With HSE06, we obtain for the point defect Sr_Zr in ordered Hf0.5Zr0.5O2 (space group P2_1) (an ordered alloy) a lowest stable charge state of -2 e. Calculations on the point defect Cr_Al in YAG (Y3Al5O12) (space group Ia-3d) (on the 16a site with 6 O neighbours at a mean 1.92 Å) with HSE06 (remark: the carriers may be the host's own; a charge may not be stable; this method missed its lab check) yield a lowest stable charge state of -1 e. Calculations on the point defect Gd_Mo in 2H-MoSe2 (space group P6_3/mmc) with DD-RSH-CAM (remark: a charge may not be stable; this method missed its lab check) yield a lowest stable charge state of -3 e. Calculations on the point defect W_Si in orthorhombic Si2CN4 (space group Aea2) with HSE06 (remark: a charge may not be stable; the carriers may be the host's own) yield a lowest stable charge state of -4 e. With HSE06, we obtain for the point defect Ru_Ga in tetragonal ordered Ga0.5Al0.5Sb (space group P-4m2) (an ordered alloy) (remark: a charge may not be stable) a lowest stable charge state of -2 e. Calculations on the point defect Au_i in rhombohedral ZnInGaO4 (space group R3m) with HSE06 (remark: a further charge may be stable; a lower state may be missing; this method missed its lab check) yield a lowest stable charge state of 0.00 e. Calculations on the point defect Mg_Al in rhombohedral LaAlO3 with HSE06 (remark: a lower state may be missing; a further charge may be stable; not checked against measurements) yield a lowest stable charge state of -1 e. With HSE06, we obtain for Ta on Sc's site in cubic Sc2O3 (space group Ia-3) (on the 24d site with 6 O neighbours at a mean 2.12 Å) (remark: a charge may not be stable) a lowest stable charge state of -2 e. With r2SCAN with HSE06 band edges, we obtain for the point defect Ru_Mg in MgAl2O4 spinel (remark: a charge may not be stable) a lowest stable charge state of -2 e. Calculations on the point defect H_i in orthorhombic PbZrO3 (space group Pbam) with HSE06 (remark: a lower state may be missing; the carriers may be the host's own; a charge may not be stable; a further charge may be stable) yield a lowest stable charge state of -1 e. With r2SCAN+rVV10 with HSE06 band edges, we obtain for Re on Bi's site in rhombohedral Bi2Se3 (space group R-3m) (remark: a further charge may be stable; this method missed its lab check) a lowest stable charge state of 0.00 e. Calculations on the point defect Cu_Mg in cubic ordered Mg0.25Zn0.75Se (space group P-43m) (an ordered alloy) with HSE06 (remark: this method missed its lab check) yield a lowest stable charge state of -1 e.